Compound & Case & Functional & Remark & Result \\
\hline
nucleophilic attack by F⁻(aq) on the SiON model cluster Si(OSiH$_{3}$)$_{2}$(NH$_{2}$)-OSiH$_{3}$ with rupture of the Si–O bond & 3 additional explicit water molecules, 1 M etchant, associative mechanism & PBE0-D3(BJ)/SMD//B3LYP-D4 & this method missed its lab check; the change with temperature is unreliable & common logarithm of the transition-state theory (TST) rate per bond per second in 1 molar etchant at 80 °C -0.2 \\
gas-phase reaction Si(CH3)3(N(CH3)2) + SiH3OH → Si(CH3)3(OSiH3) + HN(CH3)2 & second reactant: a molecular model of a lone silanol, in its smallest model; surface modeled: silica & transition-state theory with Eckart tunneling on PBE0-D3(BJ)//ωB97X-D3(BJ) & not checked against measurements & log₁₀ of the second-order rate constant (cm³ molecule⁻¹ s⁻¹) in the infinite-pressure limit at 100 °C -21.6; log₁₀ of the second-order rate constant (cm³ molecule⁻¹ s⁻¹) in the infinite-pressure limit at 200 °C -20.4; log₁₀ of the second-order rate constant (cm³ molecule⁻¹ s⁻¹) in the infinite-pressure limit at 300 °C -19.6; log₁₀ of the second-order rate constant (cm³ molecule⁻¹ s⁻¹) in the infinite-pressure limit at 400 °C -19.0 \\
reaction Pt(CH$_{2}$CHCH$_{2}$)$_{2}$(g) + Si$_{2}$H$_{6}$(g) → Pt(CH$_{2}$CHCH$_{2}$)(SiH$_{3}$)(g) + SiH$_{3}$CH$_{2}$CHCH$_{2}$(g) & - & ωB97X-D3(BJ) & - & reacting Pt-C bond length in reactant 1 2.11 Å; first-reactant Mayer bond order for the Pt–C bond that undergoes reaction 1.77; Pt partial charge in the first reactant (Hirshfeld scheme) 0.27 e; reacting Si–Si bond distance in reactant 2 2.33 Å; Si–Si Mayer BO (reacting bond of reactant 2) 0.95; Hirshfeld charge of the reacting Si atom in the second reactant 0.2 e \\
adsorbed CH$_{3}$CH$_{2}$OH on Co(0001) & - & rev-vdW-DF2 & - & adsorption-induced change in zero-point energy 0.03 eV; Bader charge on the adsorbate (net) 0.00 e; ΔΦ$_{ads}$ at an area of 0.85 nm² per adsorbate -1.11 eV; highest-frequency harmonic mode of the adsorbate 3581 cm-1 \\
Si(OH)F$_{2}$-NHSiH$_{3}$ + H$_{3}$PO$_{4}$ reaction in water (Si–N bond breaking, silicon nitride cluster model) & 3 additional explicit water molecules, 1 M etchant, associative mechanism & ωB97M-V/SMD//B3LYP-D4 & this method missed its lab check; no saddle was found, so a constrained structure stands in for it & ΔE(TS3, Si–N cleavage) relative to isolated reactants -48.3 kJ/mol \\
ferroelectric orthorhombic phase of ZrO$_{2}$ with 12.5% Si on cation sites, the dopants filling neighbouring cation layers perpendicular to [100] one after another & mechanically free, Zr$_{28}$Si$_{4}$O$_{64}$ cell, homogeneous polarization reversal along the pathway through the tetragonal polymorph & HSE06 on r2SCAN+rVV10 geometries & not checked against measurements; the tetragonal structure is distorted; the reversed state isn't stable & barrier to reach the tetragonal phase 12.0 meV per formula unit \\
reaction Ru(PhEt)(chd)* + O* → Ru(chd)* + cyclo[C(CH2CH3)(O)CHCHCHCHCH]* on Ru(0001) precovered with 7.5 O per nm² & 1.59 nm² cell, PhEt: ethylbenzene, chd: 1,3-cyclohexadiene & harmonic transition-state theory on rev-vdW-DF2 & this method missed its lab check on clean surfaces' barriers; only an estimate, as no saddle converged; may be too fast, as any rise to the separated fragments isn't counted & log10 of the forward rate constant in site⁻¹ s⁻¹ at 200 °C and unit coverages -10.4; log10 of the forward rate constant in site⁻¹ s⁻¹ at 300 °C and unit coverages -6.3; log10 of the forward rate constant in site⁻¹ s⁻¹ at 400 °C and unit coverages -3.4 \\
β-silicon carbide & phosphorus at an interstitial site (P$_\text{i}$) & DFT-HSE06 & a lower state may be missing; a charge may not be stable; this method missed its lab check & (2+/+) thermodynamic transition level above the valence band edge 1.21 eV; (2+/+) thermodynamic transition level below the conduction band edge 1.02 eV \\
an isolated pair of neutral Co and Ir atoms & lowest electronic state found, spin-unrestricted & scalar-relativistic ωB97M-V & unlike r2SCAN's & twice the total spin projection (2S_z) at 0.5 Å 0.00; twice the total spin projection (2S_z) at 1.5 Å 2; twice the total spin projection (2S_z) at 1.6 Å 2; twice the total spin projection (2S_z) at 2 Å 4 \\
low-density amorphous structure of InGaZnO$_{4}$ at 5.53 grams per cubic centimetre & interstitial H (charge 0; as H on metal; nearest metals Zn at 1.8 Å, Zn at 1.8 Å, Zn at 2.8 Å, Ga at 3.1 Å and Ga at 3.1 Å) & DFT-r2SCAN & not checked against measurements; a learned potential made the glass; the structure isn't a minimum in HSE06; this form is never the stable one in HSE06 & standard deviation σ of the entire In, Ga and H hyperfine pattern in ESR 12.9 mT; rms width of the whole ESR spectrum from In, Ga and H hyperfine coupling with the dominant nucleus omitted 3.6 mT; normalized participation ratio of the spin density (~170-atom cell) 0.040 \\
gas-phase negative ion formation via e⁻ + WOCl$_{3}$ → WOCl$_{2}$ + Cl⁻ & - & CCSD(T)//ωB97X-D3(BJ) & not checked against measurements; some of this molecule's thresholds have a large triples correction; a ground state's spin is unsure & thermodynamic threshold (T = 0 K) 0.19 eV \\
zero-bias junction of w-GaN(0001) with C-terminated TiC(111) on both sides & 8 cation planes thick, rock-salt TiC strained to fit the film, single domain, at the interface that the polarization points away from & r2SCAN+rVV10 & not checked against measurements; an interface reacted & areal density of contacts between nitrogen in the film and carbon in the electrode 11.4 per nm²; shortest distance from a film nitrogen atom to an electrode carbon atom 1.33 Å; mean separation of film N and electrode C atoms in contact across the interface 1.33 Å; areal density of contacts between gallium in the film and carbon in the electrode 34.2 per nm²; shortest distance from a film gallium atom to an electrode carbon atom 2.03 Å; mean separation of film Ga and electrode C atoms in contact across the interface 2.04 Å \\